Relaxed structures from a DFT study of these cases:
- C on O's site with added H near the interface of amorphous HfO2 on amorphous InGaZnO4
- C on O's site near the interface of amorphous HfO2 on amorphous InGaZnO4

They can include metastable forms and reference structures, such as a clean host or a free molecule. Learned potentials proposed many of the starting structures, and made any amorphous part.

A periodic cell (CGa20HHf40In20O159Zn20, charge +4, net moment 1 μB), relaxed in r2SCAN:
261
Lattice="11 0 0 0 11 0 0 0 26.3517" pbc="T T T"
O 7.902 1.174 0.082
O 6.1 8.498 0.188
In 1.837 9.398 0.306
O 5.282 0.143 0.441
O 4.521 5.766 0.441
Ga 0.931 4.542 0.747
O 10.405 5.724 0.819
O 3.495 8.284 0.824
In 9.5 2.326 0.902
Zn 5.329 2.093 0.998
O 0.328 8.053 1.223
O 7.718 9.904 1.568
In 1.929 1.21 1.747
O 7.249 5.552 1.74
Zn 7.039 7.617 1.667
In 4.942 9.652 1.859
O 0.782 10.434 1.895
O 0.946 3.08 2.043
O 1.921 5.639 2.031
In 9.761 9.621 1.951
O 3.718 2.272 2.129
Zn 7.362 0.682 2.181
Ga 9.089 5.665 2.197
In 3.889 6.527 2.281
O 6.707 2.495 2.362
O 8.829 7.57 2.385
O 9.319 3.823 2.59
O 3.282 10.693 2.639
Ga 0.772 6.979 2.671
O 9.287 1.069 2.793
Zn 2.871 3.823 2.873
Zn 6.335 4.267 2.933
O 5.462 7.852 2.903
O 4.575 4.738 3.393
O 5.919 10.948 3.445
Ga 1.811 9.978 3.557
Zn 4.348 1.154 3.67
O 10.494 6.072 3.699
O 1.806 8.115 3.66
In 0.102 3.969 3.826
Zn 8.3 2.605 3.856
O 1.213 0.754 4.143
O 10.142 9.409 4.072
O 1.969 4.108 4.623
In 9.088 7.683 4.627
In 10.219 0.428 4.729
O 3.75 6.673 4.737
O 7.696 6.099 4.773
In 5.81 7.272 4.925
Ga 6.827 10.446 4.952
O 6.944 3.353 5.073
O 10.062 2.763 5.19
O 2.826 9.874 5.208
O 7.306 8.739 5.289
O 3.884 2.135 5.378
Ga 2.771 8.042 5.442
O 8.237 0.594 5.498
In 3.809 4.586 5.457
In 2.194 0.728 6.02
Zn 5.698 2.136 6.04
Ga 7.315 4.849 6.083
O 5.7 0.141 6.223
O 5.601 5.522 6.412
O 4.616 8.314 6.62
O 0.058 10.735 6.712
O 1.639 7.561 6.794
Ga 10.638 3.207 6.874
O 9.545 7.653 7.076
Zn 0.234 8.845 7.052
O 1.07 2.056 7.246
Ga 4.638 10.051 7.192
Ga 8.141 1.057 7.274
O 0.093 4.907 7.384
O 3.289 4.531 7.619
O 6.766 2.215 7.725
O 8.287 4.912 7.676
Zn 1.821 5.893 7.698
Zn 5.085 6.833 7.757
O 3.013 10.707 7.766
O 9.47 2.255 7.999
Ga 9.757 6.012 7.998
Zn 2.401 2.916 8.2
In 8.309 8.735 8.449
O 8.627 10.79 8.541
In 10.895 0.704 8.709
O 5.618 10.414 8.826
O 6.531 7.726 8.924
Zn 5.653 1.313 9.112
O 0.464 9.19 9.076
O 4.076 2.41 9.168
In 7.939 3.383 9.231
Ga 2.249 9.8 9.192
Ga 4.38 4.314 9.344
O 4.386 6.225 9.436
O 1.727 6.053 9.656
O 9.912 6.57 9.794
O 3.565 8.695 9.846
O 1.301 2.925 9.902
O 6.171 4.337 9.879
Ga 5.401 8.997 9.888
O 1.697 0.307 10.09
O 7.064 1.679 10.437
Ga 10.753 8.167 10.54
In 6.208 6.298 10.591
Ga 2.946 7.083 10.628
O 8.929 8.988 10.557
Ga 1.492 4.557 10.655
O 10.145 1.069 10.758
O 9.151 3.926 10.846
In 8.352 0.082 10.878
In 2.895 1.928 10.94
O 3.361 4.137 11.071
O 1.45 8.014 11.434
Ga 9.642 5.602 11.483
O 6.085 8.461 11.481
Zn 0.615 0.015 11.643
O 7.774 6.139 11.945
O 4.14 6.482 12.028
Zn 6.526 2.533 12.119
O 0.38 4.816 12.061
C 4.094 0.529 12.22
In 10.075 2.688 12.312
O 5.292 0.748 12.506
O 10.085 7.196 12.492
In 8.2 8.233 12.546
O 3.482 10.437 12.462
O 10.724 9.642 12.598
Ga 3.917 4.724 12.845
H 6.748 10.339 12.828
O 7.723 10.313 12.891
O 8.206 1.869 12.997
Zn 5.002 7.943 13.006
O 0.794 1.418 13.104
O 5.645 3.932 13.069
Ga 0.732 8.032 13.195
O 2.443 3.679 13.546
Zn 6.861 5.604 13.593
O 9.893 4.125 13.91
O 1.775 6.642 13.953
O 6.735 7.635 14.065
Zn 10.924 10.713 14.19
Hf 0.787 4.866 14.26
Zn 2.985 9.86 14.344
O 4.356 5.387 14.625
Hf 7.859 0.969 14.739
Hf 2.204 1.91 14.673
O 4.165 8.372 14.679
O 1.219 9.14 14.741
O 3.61 0.47 15.126
O 7.194 4.847 15.283
O 9.488 0.055 15.388
O 6.128 1.935 15.381
Hf 5.353 3.788 15.541
O 6.567 10.419 15.538
O 0.798 2.975 15.614
O 10.475 5.913 15.615
Hf 3.265 6.761 15.643
O 1.06 0.456 15.803
O 8.889 2.439 15.806
Hf 9.052 4.439 15.875
Hf 6.015 8.458 15.918
O 3.484 2.94 16.001
O 1.93 5.287 16.099
Hf 5.104 0.435 16.537
Hf 10.488 1.507 16.762
O 5.013 6.857 16.835
O 7.537 7.811 16.947
Hf 0.95 9.645 16.872
O 2.176 7.85 17.088
O 10.521 8.17 17.242
O 4.827 9.541 17.332
O 5.65 4.18 17.426
Hf 0.464 6.344 17.38
Hf 1.991 3.579 17.459
O 10.87 4.229 17.513
O 8.362 4.853 17.751
O 10.427 10.671 17.861
Hf 6.739 6.026 18.064
O 2.31 10.411 18.119
O 5.675 1.256 18.227
O 1.021 1.945 18.25
Hf 8.821 8.789 18.288
O 9.331 2.027 18.373
O 3.353 2.649 18.634
O 2.054 5.351 18.594
O 7.867 10.5 18.8
Hf 3.378 8.72 18.935
Hf 5.196 3.295 19.272
Hf 9.842 3.873 19.254
O 10.539 6.165 19.253
O 7.949 7.25 19.301
Hf 2.55 1.002 19.633
O 5.724 5.425 19.639
Hf 9.648 0.518 19.692
O 1.598 8.034 19.714
O 9.855 8.964 20.042
Hf 6.455 0.544 20.08
O 6.92 2.615 20.222
O 8.546 4.844 20.388
Hf 1.349 5.953 20.391
O 4.301 7.727 20.426
O 3.37 10.163 20.352
O 0.568 0.201 20.503
O 4.624 1.474 20.51
O 0.448 4.162 20.659
O 9.768 2.335 20.773
O 4.186 3.984 20.874
Hf 9.197 6.721 20.893
O 8.228 0.369 21.155
Hf 0.576 9.214 21.158
O 2.253 2.087 21.354
Hf 4.682 5.9 21.543
O 6.079 10.056 21.5
Hf 7.628 3.722 21.846
O 0.114 7.114 21.753
Hf 0.4 2.426 21.93
O 2.569 6.119 21.964
O 8.014 7.927 21.956
O 6.511 5.363 22.237
Hf 4.218 9.352 22.193
Hf 4.133 2.493 22.358
O 2.129 8.85 22.476
Hf 7.957 9.87 22.526
O 10.135 9.648 22.656
O 4.026 0.3 22.846
O 8.913 5.549 22.774
O 6.19 2.587 22.885
O 5.077 7.536 23
O 4.15 4.447 23.236
O 8.76 2.98 23.365
O 0.593 0.976 23.472
O 0.465 3.581 23.548
Hf 1.617 7.126 23.483
Hf 7.284 6.815 23.569
O 8.575 0.155 24.122
O 7.224 8.844 24.183
O 3.294 2.243 24.329
Hf 9.712 4.573 24.439
O 6.168 0.421 24.536
Hf 10.465 10.56 24.492
Hf 7.303 2.139 24.637
O 0.155 6.174 24.556
O 3.962 9.347 24.567
O 2.997 6.481 24.748
Hf 4.166 0.326 24.866
O 5.939 5.98 24.87
O 0.72 8.758 24.931
Hf 1.229 2.225 25.009
Hf 4.031 4.447 25.184
O 8.617 6.47 25.167
Hf 4.638 7.541 25.367
O 5.615 3.162 25.722
O 8.25 3.76 25.7
Hf 7.303 10.154 25.84
Hf 10.258 7.408 25.892
O 10.848 0.958 25.992
O 10.79 3.471 25.968
O 2.284 3.847 26.03
O 9.376 9.337 25.964
O 2.406 0.466 26.078
Zn 6.793 4.942 26.313

A periodic cell (CGa20HHf40In20O159Zn20, charge +4, net moment 1 μB), relaxed in r2SCAN:
261
Lattice="11 0 0 0 11 0 0 0 26.3517" pbc="T T T"
O 7.915 1.162 0.068
O 6.108 8.487 0.178
In 1.839 9.389 0.319
O 5.28 0.139 0.425
O 4.522 5.752 0.441
Ga 0.94 4.532 0.749
O 10.4 5.704 0.808
O 3.502 8.27 0.804
In 9.504 2.325 0.912
Zn 5.324 2.089 1.014
O 0.331 8.038 1.218
O 7.721 9.901 1.552
Zn 7.037 7.606 1.668
In 1.924 1.203 1.758
O 7.246 5.545 1.751
In 4.943 9.645 1.845
In 9.76 9.62 1.948
O 0.776 10.425 1.887
O 0.948 3.076 2.043
O 1.919 5.634 2.027
O 3.715 2.26 2.134
Zn 7.372 0.688 2.156
Ga 9.089 5.659 2.196
O 6.732 2.505 2.342
In 3.891 6.507 2.292
O 8.832 7.569 2.369
O 9.315 3.817 2.596
O 3.277 10.673 2.622
Ga 0.771 6.972 2.673
O 9.302 1.058 2.767
Zn 2.874 3.802 2.903
O 5.459 7.847 2.892
Zn 6.345 4.26 2.971
O 4.575 4.723 3.402
O 5.916 10.955 3.387
Ga 1.808 9.976 3.557
Zn 4.333 1.128 3.681
O 10.482 6.072 3.692
O 1.794 8.115 3.655
In 0.099 3.973 3.823
Zn 8.301 2.59 3.878
O 1.228 0.769 4.116
O 10.134 9.413 4.068
O 1.956 4.135 4.633
In 9.07 7.695 4.617
In 10.234 0.437 4.716
O 3.735 6.673 4.711
O 7.68 6.117 4.774
In 5.793 7.289 4.926
Ga 6.836 10.472 4.892
O 6.929 3.375 5.075
O 10.073 2.766 5.187
O 7.296 8.766 5.25
O 2.812 9.875 5.2
O 8.225 0.654 5.429
O 3.856 2.147 5.36
Ga 2.764 8.043 5.437
In 3.8 4.598 5.476
In 2.188 0.729 6.025
Zn 5.657 2.157 6.044
O 5.668 0.163 6.117
Ga 7.287 4.877 6.087
O 5.579 5.552 6.426
O 4.605 8.308 6.584
O 0.122 10.732 6.653
O 1.621 7.558 6.78
Ga 10.649 3.236 6.87
Zn 0.19 8.831 7.021
O 9.481 7.712 7.138
Ga 8.105 1.092 7.223
Ga 4.705 10.043 7.154
O 1.056 2.066 7.263
O 0.041 4.949 7.395
O 3.279 4.5 7.638
O 6.709 2.203 7.727
O 8.233 4.966 7.698
Zn 1.809 5.873 7.663
Zn 5.087 6.882 7.791
O 3.099 10.738 7.753
O 9.435 2.309 7.962
Ga 9.709 6.066 8.024
Zn 2.404 2.878 8.242
O 8.729 10.823 8.396
In 8.206 8.846 8.492
In 10.804 0.669 8.658
O 5.831 10.339 8.669
O 6.51 7.753 8.939
O 0.457 9.207 9.035
Ga 2.241 9.822 9.11
Zn 5.644 1.244 9.196
O 4.069 2.401 9.246
In 7.922 3.389 9.166
Ga 4.389 4.301 9.39
O 4.389 6.204 9.455
O 1.734 6.07 9.614
O 9.879 6.578 9.846
O 3.555 8.719 9.797
O 1.251 2.968 9.935
O 1.667 0.337 10.002
O 6.181 4.334 9.995
Ga 5.355 9.216 10.016
O 7.102 1.731 10.438
Ga 10.713 8.223 10.496
Ga 1.47 4.615 10.64
In 6.234 6.378 10.558
Ga 2.942 7.109 10.593
O 8.921 9.077 10.577
O 10.12 1.122 10.736
In 2.813 1.955 10.989
O 8.896 3.966 10.996
O 4.882 10.989 11.02
O 3.33 4.136 11.107
In 8.32 0.202 11.198
O 1.386 7.951 11.402
Zn 0.582 0.038 11.543
Ga 9.556 5.664 11.543
O 6.083 8.416 11.486
C 3.879 0.125 11.78
Zn 6.934 3.066 11.915
O 0.314 4.817 12.032
O 7.729 6.224 12.001
O 4.065 6.531 12.057
In 10.151 2.749 12.257
O 3.439 10.14 12.444
O 10.816 9.662 12.546
O 10.009 7.21 12.618
In 8.135 8.349 12.595
Ga 3.929 4.774 12.833
O 8.274 1.913 12.941
O 0.888 1.449 13.003
Zn 4.949 8.011 13
O 5.68 3.997 13.056
O 7.852 10.36 13.071
Ga 0.675 7.992 13.16
O 2.43 3.725 13.556
Zn 6.813 5.714 13.65
O 9.898 4.125 13.917
O 1.764 6.654 13.962
O 6.651 7.672 14.123
Zn 10.931 10.683 14.147
H 4.464 0.579 14.167
Hf 0.764 4.905 14.267
Zn 2.813 9.764 14.304
Hf 7.889 0.847 14.623
Hf 2.156 1.967 14.617
O 4.353 5.355 14.655
O 4.111 8.396 14.715
O 3.761 0.423 14.816
O 1.103 9.08 14.775
O 6.091 1.858 15.224
O 7.196 4.836 15.283
O 9.567 0.065 15.378
Hf 5.388 3.749 15.483
O 0.777 2.964 15.59
O 10.473 5.885 15.646
Hf 3.264 6.742 15.659
O 6.612 10.426 15.665
O 1.192 0.437 15.755
O 8.883 2.399 15.786
Hf 9.047 4.387 15.862
Hf 5.984 8.471 15.943
O 3.52 2.804 15.967
O 1.939 5.249 16.098
Hf 5.173 0.475 16.617
Hf 10.491 1.486 16.74
O 4.981 6.881 16.87
Hf 0.929 9.609 16.879
O 7.504 7.795 16.965
O 2.156 7.819 17.093
O 10.509 8.136 17.271
O 4.776 9.608 17.336
O 5.642 4.145 17.384
Hf 0.466 6.309 17.397
Hf 2.015 3.542 17.461
O 10.899 4.189 17.525
O 8.372 4.814 17.749
O 10.433 10.659 17.835
Hf 6.754 5.994 18.048
O 2.287 10.378 18.124
O 5.809 1.281 18.223
O 1.051 1.914 18.233
Hf 8.809 8.754 18.304
O 9.359 1.993 18.358
O 3.401 2.586 18.594
O 2.074 5.304 18.601
O 7.871 10.473 18.822
Hf 3.369 8.688 18.943
Hf 5.226 3.283 19.269
Hf 9.856 3.837 19.255
O 10.55 6.13 19.261
O 7.966 7.206 19.305
Hf 2.559 0.968 19.633
O 5.746 5.388 19.621
Hf 9.671 0.481 19.689
O 1.6 8 19.717
O 9.865 8.981 20.036
Hf 6.496 0.528 20.118
O 6.94 2.607 20.236
O 8.562 4.806 20.39
Hf 1.363 5.92 20.399
O 4.308 7.687 20.408
O 3.376 10.135 20.352
O 0.59 0.173 20.495
O 4.648 1.446 20.485
O 0.458 4.136 20.665
O 9.799 2.296 20.759
O 4.19 3.963 20.857
Hf 9.21 6.674 20.909
O 8.257 0.356 21.171
Hf 0.585 9.19 21.166
O 2.268 2.067 21.34
Hf 4.686 5.88 21.542
O 6.099 10.035 21.51
O 0.121 7.089 21.75
Hf 0.416 2.399 21.934
Hf 7.637 3.712 21.862
O 2.577 6.099 21.968
O 8.035 7.899 21.955
O 6.516 5.351 22.23
Hf 4.229 9.339 22.21
Hf 4.145 2.474 22.353
O 2.143 8.828 22.473
Hf 7.982 9.841 22.532
O 10.155 9.62 22.656
O 4.041 0.291 22.838
O 8.917 5.518 22.773
O 6.194 2.572 22.88
O 5.087 7.514 22.988
O 4.159 4.428 23.226
O 8.764 2.96 23.378
O 0.611 0.953 23.468
O 0.47 3.558 23.546
Hf 1.623 7.109 23.492
Hf 7.285 6.798 23.573
O 8.59 0.123 24.119
O 7.23 8.823 24.176
O 3.303 2.229 24.318
O 6.179 0.409 24.527
Hf 9.718 4.555 24.454
O 3.986 9.334 24.543
Hf 10.479 10.542 24.499
Hf 7.299 2.132 24.649
O 0.161 6.156 24.555
O 3.007 6.461 24.741
Hf 4.174 0.316 24.868
O 5.941 5.963 24.872
O 0.734 8.738 24.93
Hf 1.237 2.207 25.012
Hf 4.035 4.435 25.179
O 8.624 6.456 25.156
Hf 4.643 7.527 25.374
O 5.616 3.147 25.72
O 8.249 3.755 25.709
Hf 7.313 10.142 25.832
Hf 10.264 7.394 25.893
O 10.855 0.942 25.984
O 10.797 3.453 25.968
O 2.288 3.834 26.021
O 9.384 9.32 25.956
O 2.413 0.456 26.074
Zn 6.783 4.927 26.333

A periodic cell (CGa20HHf40In20O159Zn20, charge +3), relaxed in r2SCAN:
261
Lattice="11 0 0 0 11 0 0 0 26.3517" pbc="T T T"
O 7.894 1.156 0.073
O 6.096 8.478 0.185
In 1.838 9.392 0.307
O 5.279 0.131 0.444
O 4.52 5.745 0.437
Ga 0.935 4.537 0.756
O 10.409 5.721 0.842
O 3.487 8.263 0.838
In 9.48 2.324 0.893
Zn 5.328 2.079 1.002
O 0.325 8.053 1.233
O 7.698 9.896 1.574
In 1.924 1.205 1.746
O 7.246 5.533 1.749
Zn 7.039 7.6 1.665
In 4.947 9.636 1.854
O 0.777 10.431 1.903
O 1.918 5.644 2.048
In 9.751 9.621 1.952
O 3.721 2.259 2.143
O 0.969 3.087 2.063
Zn 7.357 0.674 2.185
Ga 9.086 5.66 2.216
O 6.729 2.494 2.344
In 3.892 6.512 2.272
O 8.824 7.564 2.395
O 9.322 3.817 2.607
O 3.278 10.672 2.62
Ga 0.765 6.984 2.686
O 9.302 1.062 2.767
Zn 2.878 3.805 2.901
O 5.461 7.836 2.903
Zn 6.332 4.248 2.957
O 4.573 4.741 3.414
O 5.9 10.952 3.463
Ga 1.82 9.977 3.567
Zn 4.31 1.121 3.685
O 10.488 6.073 3.718
O 1.743 8.126 3.722
In 0.108 3.976 3.835
Zn 8.305 2.585 3.872
O 10.101 9.424 4.078
O 1.239 0.754 4.151
O 1.975 4.112 4.645
In 10.245 0.44 4.718
O 3.727 6.699 4.743
In 9.077 7.695 4.655
O 7.696 6.106 4.776
In 5.799 7.275 4.934
Ga 6.819 10.457 4.959
O 6.927 3.352 5.068
O 10.083 2.777 5.207
O 2.863 9.882 5.2
O 7.291 8.748 5.26
O 8.231 0.656 5.408
O 3.876 2.081 5.392
In 3.798 4.633 5.484
Ga 2.768 8.064 5.487
In 2.199 0.691 6.072
Zn 5.668 2.128 6.057
Ga 7.308 4.853 6.079
O 5.776 0.112 6.328
O 5.595 5.523 6.397
O 4.645 8.302 6.629
O 0.141 10.733 6.677
Ga 10.655 3.252 6.895
O 1.658 7.614 6.874
O 9.514 7.721 7.092
Zn 0.178 8.84 7.096
Ga 8.133 1.088 7.197
O 1.074 2.072 7.258
Ga 4.724 9.991 7.312
O 0.058 4.968 7.413
O 3.299 4.552 7.621
O 8.336 4.869 7.628
O 6.766 2.225 7.714
Zn 1.807 5.904 7.727
Zn 5.185 6.876 7.795
O 3.08 10.679 7.81
O 9.464 2.27 7.965
Ga 9.699 6.096 8.033
Zn 2.411 2.951 8.202
O 8.711 10.782 8.334
In 8.186 8.836 8.537
In 10.811 0.658 8.687
O 6.893 7.324 8.68
O 5.766 10.252 8.909
Zn 5.716 1.232 9.111
O 4.158 2.413 9.111
O 0.368 9.304 9.122
In 7.965 3.385 9.182
Ga 2.183 9.797 9.192
Ga 4.44 4.327 9.394
O 4.454 6.229 9.454
O 1.788 5.987 9.666
O 9.897 6.667 9.82
O 3.5 8.688 9.814
O 1.337 2.921 9.899
O 6.23 4.333 9.991
O 1.731 0.341 10.083
O 7.08 1.688 10.43
Ga 5.022 9.556 10.434
In 6.326 6.429 10.475
Ga 2.952 7.065 10.627
O 8.805 9.116 10.594
O 10.104 1.141 10.686
Ga 1.529 4.524 10.698
Ga 10.663 8.369 10.71
In 3.004 1.88 10.838
O 8.986 3.987 10.928
O 3.413 4.068 11.071
In 8.344 0.201 11.23
O 4.383 0.073 11.279
O 1.453 7.97 11.415
O 5.992 8.408 11.446
Ga 9.623 5.693 11.476
Zn 0.614 0.211 11.616
Zn 6.81 2.964 11.912
O 0.326 4.813 12.027
O 7.769 6.238 11.966
O 4.028 6.453 12.072
In 10.085 2.774 12.327
O 10.805 9.675 12.38
O 10.067 7.292 12.502
In 8.116 8.334 12.619
C 4.116 0.117 12.685
O 3.449 1.379 12.836
O 8.213 1.886 12.906
Ga 3.914 4.696 12.857
O 5.7 3.986 13.057
Zn 4.992 7.808 13.055
O 7.811 10.337 13.052
H 5.088 0.206 13.195
O 0.613 1.452 13.151
Ga 0.796 8.021 13.176
O 2.397 3.75 13.543
Zn 6.88 5.628 13.612
O 9.855 4.192 13.907
O 1.757 6.629 13.999
Zn 3.11 9.877 13.985
O 6.697 7.602 14.105
Zn 10.903 10.685 14.099
Hf 0.784 4.84 14.289
Hf 7.837 0.816 14.627
Hf 2.287 1.835 14.616
O 4.371 5.349 14.648
O 1.27 9.204 14.608
O 4.156 8.353 14.719
O 9.495 0.002 15.35
O 3.54 0.319 15.317
O 6.112 1.854 15.296
O 7.196 4.835 15.301
Hf 5.38 3.729 15.508
O 0.815 2.966 15.578
Hf 3.267 6.735 15.64
O 6.574 10.363 15.592
O 8.892 2.394 15.717
O 10.454 5.893 15.66
O 1.037 0.456 15.755
Hf 9.05 4.389 15.875
O 3.498 2.902 15.955
Hf 5.987 8.428 15.955
O 1.924 5.271 16.115
Hf 5.11 0.4 16.548
Hf 10.476 1.485 16.68
Hf 0.985 9.652 16.794
O 5 6.829 16.876
O 7.546 7.763 16.933
O 2.18 7.843 17.066
O 10.548 8.171 17.206
Hf 1.981 3.536 17.417
O 5.65 4.131 17.404
Hf 0.472 6.333 17.374
O 4.854 9.51 17.42
O 10.879 4.196 17.516
O 8.357 4.79 17.769
O 10.44 10.647 17.819
Hf 6.741 5.984 18.045
O 2.293 10.376 18.117
O 5.696 1.26 18.232
O 1.017 1.908 18.238
O 9.326 2.007 18.327
Hf 8.839 8.757 18.25
O 3.353 2.609 18.605
O 2.059 5.304 18.598
O 7.884 10.465 18.778
Hf 3.386 8.703 18.91
Hf 5.19 3.26 19.25
Hf 9.829 3.841 19.229
O 10.541 6.144 19.244
O 7.956 7.218 19.28
Hf 9.661 0.499 19.63
Hf 2.524 0.977 19.6
O 5.724 5.396 19.627
O 1.605 7.991 19.712
O 9.862 8.905 20.024
Hf 6.466 0.526 20.062
O 6.921 2.599 20.224
O 3.355 10.139 20.342
O 8.561 4.824 20.402
Hf 1.349 5.918 20.375
O 4.304 7.719 20.435
O 0.566 0.164 20.48
O 4.63 1.451 20.508
O 9.78 2.296 20.737
O 0.433 4.142 20.67
O 4.179 3.961 20.861
Hf 9.198 6.712 20.872
O 8.246 0.335 21.121
Hf 0.583 9.18 21.127
O 2.242 2.061 21.339
Hf 4.676 5.879 21.525
O 6.08 10.045 21.493
Hf 7.61 3.716 21.837
O 0.114 7.089 21.756
Hf 0.39 2.409 21.912
O 8.006 7.91 21.945
O 2.567 6.095 21.957
O 6.501 5.358 22.232
Hf 4.215 9.329 22.161
Hf 4.121 2.467 22.337
O 2.125 8.828 22.474
Hf 7.966 9.856 22.504
O 10.136 9.627 22.648
O 4.016 0.274 22.843
O 8.902 5.546 22.789
O 6.179 2.57 22.887
O 5.066 7.528 23.008
O 4.144 4.425 23.226
O 8.75 2.968 23.35
O 0.589 0.96 23.469
O 0.446 3.561 23.547
Hf 1.609 7.105 23.464
Hf 7.283 6.807 23.567
O 8.57 0.145 24.11
O 7.233 8.834 24.177
O 3.283 2.227 24.32
Hf 9.708 4.561 24.428
O 6.159 0.402 24.535
Hf 10.462 10.544 24.478
Hf 7.297 2.119 24.623
O 0.15 6.161 24.564
O 3.939 9.332 24.601
O 2.99 6.458 24.743
Hf 4.157 0.31 24.859
O 5.937 5.962 24.866
O 0.712 8.748 24.938
Hf 1.217 2.216 25.004
Hf 4.027 4.425 25.17
O 8.612 6.462 25.181
Hf 4.627 7.521 25.357
O 5.61 3.144 25.721
O 8.246 3.741 25.693
Hf 7.298 10.139 25.833
Hf 10.256 7.396 25.9
O 10.838 0.952 25.983
O 10.788 3.468 25.982
O 2.281 3.833 26.032
O 9.369 9.331 25.973
O 2.4 0.461 26.083
Zn 6.789 4.928 26.316
